{"compound": "triclinic CrAl6Lu17O36", "space_group": "P1", "method": "DFT-r2SCAN", "bulk modulus [GPa]": 177}
{"compound": "triclinic Mo2KSbO8", "space_group": "P-1", "method": "DFT-r2SCAN", "bulk modulus [GPa]": 29}
{"compound": "cubic AuRuSc2", "space_group": "Fm-3m", "method": "r2SCAN+rVV10", "bulk modulus [GPa]": 142}
{"compound": "hexagonal SnNiSc", "space_group": "P-62m", "method": "DFT-r2SCAN", "bulk modulus [GPa]": 115}
{"compound": "Ba8ZnNi7F32", "space_group": "P1", "method": "r2SCAN+U", "bulk modulus [GPa]": 63}
{"compound": "wurtz-stannite GaCd2AgS4", "method": "r2SCAN+rVV10", "bulk modulus [GPa]": 66}
{"compound": "cubic Dy2Sn2O7 (dysprosium stannate)", "space_group": "Fd-3m", "method": "DFT-r2SCAN", "bulk modulus [GPa]": 190}
{"compound": "cubic Ag2Na", "space_group": "Fd-3m", "method": "DFT-r2SCAN", "bulk modulus [GPa]": 54}
{"compound": "orthorhombic Pt3Ge2", "space_group": "Cmcm", "method": "DFT-PBEsol", "bulk modulus [GPa]": 192}
{"compound": "pyrochlore Y2Hf2O7", "space_group": "Fd-3m", "method": "r2SCAN+rVV10", "bulk modulus [GPa]": 186}
{"compound": "orthorhombic CuHfGe", "space_group": "Pnma", "method": "DFT-r2SCAN", "bulk modulus [GPa]": 153}
{"compound": "Cd24Zn7WO32", "space_group": "Cm", "method": "DFT-r2SCAN", "bulk modulus [GPa]": 92}
{"compound": "rhombohedral Nb3ZrC4", "space_group": "R-3m", "method": "DFT-PBEsol", "bulk modulus [GPa]": 299}
{"compound": "orthorhombic BiPd2Ca2", "space_group": "Immm", "method": "r2SCAN+rVV10", "bulk modulus [GPa]": 70}
{"compound": "tetragonal BiIn2Te", "space_group": "I4_1/amd", "method": "r2SCAN+rVV10", "bulk modulus [GPa]": 51}
{"compound": "monoclinic HgC4N2H14Cl4", "space_group": "P2_1/c", "method": "r2SCAN+D4", "bulk modulus [GPa]": 20}